When orthorhombic ZrAg2Cs2Te4 [C222, orthorhombic] is calculated with r2SCAN+rVV10, the D_calc is 5.52 g/cm^3, the decomposition energy (negative if stable) is -42 meV atom⁻¹ and the cohesive energy is 3.59 eV per atom.
We ran r2SCAN+U on triclinic V2FeAgO7 [P-1, triclinic] and found that its D_calc is 4.42 g/cm^3 and its decomposition energy (negative if stable) is -3 meV atom⁻¹.
We ran r²SCAN on Pd13B2 [P-1] and found that its D_calc is 11.03 g/cm^3, its decomposition energy (negative if stable) is 18 meV atom⁻¹, its cohesive energy is 4.55 eV per atom and its density of states at the Fermi energy is 0.72 per eV per atom.
We ran r²SCAN on LiIrSn2 [Fm-3m] and found that its D_calc is 10.34 g/cm^3, its decomposition energy (negative if stable) is 111 meV atom⁻¹, its cohesive energy is 4.08 eV per atom and its density of states at the Fermi energy is 0.30 per eV per atom.
We ran r2SCAN+rVV10 on Ca3Ag3Zn8 [Immm] and found that its D_calc is 6.18 g/cm^3, its decomposition energy (negative if stable) is 12 meV atom⁻¹, its cohesive energy is 2.36 eV per atom and its density of states at the Fermi energy is 0.41 per eV per atom.
We ran r2SCAN+rVV10 on triclinic SnHgAg2Se2S2 [P1, triclinic] and found that its D_calc is 6.17 g/cm^3, its decomposition energy (negative if stable) is 25 meV atom⁻¹ and its cohesive energy is 3.04 eV per atom.
When tetragonal Cu2Hf [I4/mmm, tetragonal] is calculated with r²SCAN, the D_calc is 11.40 g/cm^3, the decomposition energy (negative if stable) is 60 meV atom⁻¹, the cohesive energy is 4.84 eV per atom and the density of states at the Fermi energy is 0.47 per eV per atom.
When monoclinic Zn15CaO16 [Cm, monoclinic] is calculated with B3LYP, the D_calc is 5.28 g/cm^3 and the decomposition energy (negative if stable) is 13 meV atom⁻¹.
We ran r²SCAN on Ga(IO3)3 [P63] and found that its D_calc is 5.15 g/cm^3, its decomposition energy (negative if stable) is -42 meV atom⁻¹ and its cohesive energy is 3.10 eV per atom.
We ran r²SCAN on InAsO3 [Pnma] and found that its D_calc is 6.30 g/cm^3, its decomposition energy (negative if stable) is 43 meV atom⁻¹ and its cohesive energy is 4.27 eV per atom.
When orthorhombic Ni4Sr3As4 [Immm, orthorhombic] is calculated with r2SCAN+rVV10, the D_calc is 6.29 g/cm^3, the decomposition energy (negative if stable) is 44 meV atom⁻¹, the cohesive energy is 4.23 eV per atom and the density of states at the Fermi energy is 0.61 per eV per atom.
We ran r²SCAN on MgAgAl [Amm2] and found that its D_calc is 4.86 g/cm^3, its decomposition energy (negative if stable) is 23 meV atom⁻¹, its cohesive energy is 2.86 eV per atom and its density of states at the Fermi energy is 0.25 per eV per atom.
We ran r2SCAN+rVV10 on monoclinic ordered Sc2Te2.5Se0.5 [C2/m, monoclinic] and found that its D_calc is 5.23 g/cm^3, its decomposition energy (negative if stable) is 90 meV atom⁻¹, its cohesive energy is 4.65 eV per atom and its density of states at the Fermi energy is 0.17 per eV per atom.
When triclinic SnGa5Sb3Te [P1, triclinic] is calculated with r2SCAN+rVV10, the D_calc is 5.53 g/cm^3, the decomposition energy (negative if stable) is 20 meV atom⁻¹ and the cohesive energy is 3.14 eV per atom.
When orthorhombic RuNa2ONBr5 [Pnma, orthorhombic] is calculated with r2SCAN+rVV10, the D_calc is 3.74 g/cm^3, the decomposition energy (negative if stable) is 74 meV atom⁻¹ and the cohesive energy is 3.34 eV per atom.
We ran r2SCAN+rVV10 on tetragonal SnCdCs2Te4 [I-42m, tetragonal] and found that its D_calc is 5.36 g/cm^3, its decomposition energy (negative if stable) is -25 meV atom⁻¹ and its cohesive energy is 2.85 eV per atom.